Computed values

RPBE predicts that the Si vacancy on the Os/Si-terminated (110) surface of CsCl-type OsSi (unreconstructed) (remark: not checked against measurements; this ideal face wouldn't be stable in equilibrium) has an effective formation energy at 300 °C relative to the stoichiometric bulk crystal of 2.35 eV. r2SCAN+rVV10 gives antipolar orthorhombic (Pbca) HfO2 co-doped with 12.5 cat.% La and 12.5 cat.% Ta (fully relaxed, single Hf24La4Ta4O64 SQS) (remark: not checked against measurements) a shortest lattice parameter of the pseudocubic cell of 5.064 Å, an intermediate pseudocubic lattice parameter of 5.117 Å and a max(apc, bpc, cpc) of 5.262 Å. PBEsol on r2SCAN geometries predicts that the recoil ejection of Si(NH2) from the surface of β-Si3N4(0001) surface with 6.0 NH2/nm² and 6.0 NH/nm² (center-of-mass impulse on Si(NH2) along the outward normal, with its Si atom 2.27 Å below the highest atom and 3 Si-N bonds to the substrate, cell area 1.50 nm², T = 0 K) (remark: not checked against measurements) has a neutral Si(NH2) removal energy at frozen geometry of 12.95 eV. r2SCAN+rVV10 predicts that a surface Cu atom (bonded to 9 Cu, and to O of the adsorbate; 0.1 Å above the adsorbate-free surface's top heavy atom) beside intact adsorbed acetone on bare Cu(111) (coverage 1.14 per nm²) has a minimum Cu–Cu bond length of 2.53 Å, a d_max(Cu–Cu) of 2.56 Å and a d(Cu–O_ads) of 2.07 Å. DFT-r2SCAN gives an O atom (bonded to 4 In; 2.63 Å from the defect) at interstitial H (charge -1; as H on metal; nearest metals In at 1.9 Å, In at 1.9 Å, In at 2.5 Å, In at 2.8 Å and Zn at 3.3 Å) in amorphous In-Ga-Zn-O (In:Ga:Zn = 5:1:3) (remark: not checked against measurements; a learned potential made the glass; usually not the lowest form at this charge; without the cell's charged background, about 0.2 eV higher per unit of positive charge; with the core hole its sign may differ) an O 1s BE shift (initial state only) vs. mean O BE of the defect-free film of -0.62 eV and an initial-state oxygen 1s core-electron binding energy minus that of the same atom without the defect of -0.14 eV. ωB97X-D3(BJ) gives gaseous AlMe3(PH3)⁻ (doublet, anion of: trimethyl(phosphine)aluminium) (remark: the ion is at best metastable) an aluminum–carbon distance (centre to ligand) of 2.010 Å, a R_Al–P of 2.511 Å, a min ∠C-Al-C of 112 degrees, a max. bond angle C-Al-C of 113 degrees, a smallest ∠(C–Al–P) of 105 degrees and a θ_max(C–Al–P) of 110 degrees. rev-vdW-DF2//r2SCAN+rVV10 gives the reaction Mo(CO)6 → Mo(CO)5* + CO* (dissociative adsorption) on bare Mo(110) (1.12 nm² cell) (remark: r2SCAN+rVV10 missed its lab check on barriers; a higher saddle may lie on the way; the saddle covers only a later part of the step) an E_act, measured from the start of the reaction coordinate of 0.05 eV, a ΔE‡ measured from the infinitely separated reactants of -4.72 eV and a reverse barrier height Eb,rev of 0.37 eV. rev-vdW-DF2//r2SCAN+rVV10 gives the reaction Al(hfac)* + 2 F* → Al vacancy + AlF2(hfac)(g) at a top Al atom (originally bonded to 5 F) on surface site with coordination number 5 on α-AlF3(01-12) (1.92 nm^2 surface supercell) (remark: not checked against measurements) an etch product desorption energy of 4.82 eV. ωB97M-V//PBE0-D3(BJ) gives the gas-phase reaction cyclo[C(CH2CH3)(SiH3)CHCHCHCH] → cyclo[C(CHCH3)CHCHCHCH] + SiH4 (remark: this method missed its lab check on main-group barriers) a ΔH‡(298 K), single step of 282.5 kJ/mol. ωB97M-V//r2SCAN+rVV10 gives the reaction Li* + F* + HCl(g) → Li vacancy + LiCl(g) + HF(g) at a top Li atom (originally bonded to 5 F) on LiF (100) surface (1.18 nm^2 surface supercell) (remark: r2SCAN+rVV10 missed its lab check on which materials etch) an overall reaction energy, normalised to the number of atoms removed of 3.69 eV. rev-vdW-DF2 gives the bond scission of adsorbed CH3CN that gives CH3C* and N* on iridium (111) a stretched C-N bond length in the TS geometry (bond breaking) of 1.71 Å, a ν‡ (magnitude of the imaginary frequency, fixed slab) of 488 cm⁻¹, a transition-state net Bader charge of the adsorbate of -0.73 e and a ΔE_ZPE‡ for the forward reaction of -0.07 eV. PBE0-D3(BJ)//ωB97X-D3(BJ) predicts that the ion-pair process e⁻ + GeH2(AsH3) → [GeH2]⁻ + [AsH3]⁺ + e⁻ (gas phase) (remark: not checked against measurements) has a thermochemical onset at 0 K of 9.34 eV. scalar-relativistic CCSD(T) gives an isolated system of one neutral palladium atom and one neutral mercury atom (classical trajectories on the repulsive branch of the lowest potential curve found, at the stated c.m. energy) (remark: not checked against measurements) a momentum transfer cross-section σmt at a collision energy of 100 eV of 5.67 Å² and a momentum transfer cross-section σmt at a collision energy of 300 eV of 3.69 Å². r2SCAN ΔSCF gives an O atom (neighbours Ga at 1.87 Å (which has 4 O), Zn at 1.97 Å (4 O), Zn at 2.00 Å (4 O), In at 2.20 Å (6 O)) in a-InGaZnO4 obtained at a quenching rate of 3 K ps⁻¹ (defect-free, melt-quenched sample 7) (remark: not checked against measurements; a learned potential made the glass) a ΔBE(O 1s) relative to the O mean in the defect-free film of 0.32 eV. HSE06-D3(BJ)//r2SCAN+rVV10 with a CCSD(T) cluster correction predicts that the etch step (*Si)SiBr3 → *SiBr + SiBr2(g) (SiBr2 leaving; once the site has reacted with 2 HBr) on dimerized Si(100)-(2×1) with one terminal Si-H bond per dimer atom (supercell cross-section 1.18 nm²) (remark: r2SCAN+rVV10 missed its lab check on barriers; may include the relief of strain in an etched pit; the saddle may be that of another motion) has a ΔE‡_rev (adsorbed products → TS) of 0.15 eV. ωB97X-D3(BJ) gives gaseous Ga(allyl)Me2 (name: (allyl)dimethylgallium) a zero-point energy of 3.861 eV. PBE0-D3(BJ) predicts that the gas-phase reaction Al(N(CH3)2)F2 → Al(CH3NCH2)F + HF (remark: not checked against measurements) has a reaction enthalpy at 298 K of 361.6 kJ/mol and a reaction entropy at 298 K and 1 bar of 160 J/(mol K). DFT-r2SCAN gives Zn on Al's site in zinc-blende AlAs (space group F-43m) (charge -1) a Zn off-site displacement Δr of 0.00 Å. DFT-PBEsol gives the (1 1 3) surface of NiSi2 (nickel disilicide) (fluorite structure, unreconstructed, terrace ending in a whole Si-Ni-Si layer, vicinal to (111), lowest-energy edge termination in PBEsol at midway chemical potentials, whose least coordinated atom is Si with 5 neighbours, stoichiometric) (remark: not checked against measurements) a γ_surf of 1.51 J m⁻². transition-state theory on ωB97M-V//r2SCAN+rVV10 gives the reaction Ru(PhEt)(Et-chd·H)* + H2 → RuH(PhEt)* + Et-chd·H2 on O-Ru(PhEt)(Et-chd·H)* on a-SiO2 (4.1 OH per nm²), formed by reaction of Ru(PhEt)(Et-chd) with O-H* (at a gas pressure of 10 Pa, in a 1.45 nm² simulation cell) (remark: not checked against measurements; a higher saddle may lie on the way; a lower path may exist; one patch of a glass that a learned potential made; the precursor's own reaction is doubtful; the slab has a lower form) a kB T² d ln k/dT for the reaction from the adsorbed state at 250 °C of 0.67 eV, a log10[k(250 °C)/s⁻¹] for the adsorbed precursor state reacting of 5.1, a lg(k_rev/s⁻¹), T = 250 °C of 1.3 and a log10 of the fraction of impinging molecules that react at 250 °C of -8.0. transition-state theory on rev-vdW-DF2//r2SCAN+rVV10 predicts that the reaction BuSH → SBu* + H* (by S-H scission, on the surface's metal atoms; BuSH = butanethiol) on Ru(0001) with a (2×2) overlayer of 0.25 ML O in hcp hollow sites (at a gas pressure of 10 Pa, in a 1.01 nm² simulation cell) (remark: this method missed its lab check on sticking probabilities; with estimated vibrations) has a kB T² d ln k/dT for the reaction from the adsorbed state at 250 °C of 0.44 eV, a log10[k(250 °C)/s⁻¹] for the adsorbed precursor state reacting of 8.9, a lg(k_rev/s⁻¹), T = 250 °C of 2.8 and a log10 of the fraction of impinging molecules that react at 250 °C of 0.0. B3LYP-D4/C-PCM gives the fourth transition state in the aqueous oxidation of the Ge-H bond of GeF3-H by HO2⁻ (3 further explicit waters, etchant at 1 mol/L, multistep oxidation; at this point: 2 H transfers) a d(Ge–H) for the bond to the leaving group of 1.545 Å and an imaginary frequency magnitude of 562 cm⁻¹. DFT-r2SCAN gives the (10-10) IDB* in hexagonal AlN (aluminum nitride) (space group P6_3mc, No. 186) (3% compressive strain normal to the plane, including the work done against the constant normal stress) (remark: not checked against measurements) a fault energy per unit area of 277 mJ/m². B2GP-PLYP-D3(BJ)//ωB97X-D3(BJ) gives gaseous MoCl4(NEt2) (name: tetrachloro(diethylamido)molybdenum) (remark: not checked against measurements; spin-contaminated) an E(neutral) − E(anion) at the anion's equilibrium geometry of 3.80 eV.